crystal & symmetry & system & theory & lattice parameter a [Å] & cell parameter along the c axis [Å] & average distance from the impurity site to the 4 nearest atoms [Å] & per-atom volume change ΔV/V0 [%] \\
\hline
tetragonal Pd2AgSe4 & I41/amd & gold atom occupying a silver lattice site, 1-in-4 replacement & PBEsol & 7.533 & 10.62 & 2.555 & -0.079 \\